Calculated properties

Crystal; System; Theory; Remark; Transition-state energy relative to the separately adsorbed products [eV]
NH3* + F* → NH2* + HF* on Mo(321) predosed to 7.2 F per nm²; slab cell with a surface area of 1.11 nm²; r2SCAN+rVV10//rev-vdW-DF2; "the same calculation in rev-vdW-DF2 missed its lab check on clean surfaces' barriers; an adsorbed state may be short-lived"; 0.38
reaction Ru(acac)2(CO)2* → Ru(CH3C(O)CHC(CH2)O)(acac)(CO)2* + H* on Ru(0001) precovered with 15.7 Si per nm²; 1.59 nm² cell, acac: acetylacetonate; rev-vdW-DF2; "this method missed its lab check on clean surfaces' barriers; an adsorbed state may be short-lived; the search may have missed a lower arrangement of the layer; the barrier may be too low, as DFT didn't follow the whole path"; 2.91